- amorphous InGaZnO4 with a low mass density of 5.24 g cm⁻³, Zn atom (neighbours O at 1.89, 1.93, 2.16 and 2.24 Å; nearest metal Ga at 2.70 Å; 2.95 Å from the defect) at an O vacancy (charge +2; the missing O was bonded to 1 In, 1 Ga and 1 Zn; nearest metals In at 2.5 Å, Zn at 2.7 Å, Ga at 2.8 Å, Zn at 3.0 Å and In at 3.1 Å): HSE06 ΔSCF on r²SCAN geometries (remark: not checked against measurements; a learned potential made the glass; without the cell's charged background, about 0.2 eV higher per unit of positive charge) core-level Zn 2p binding-energy shift (relative to its element's mean in the defect-free film) 1.12 eV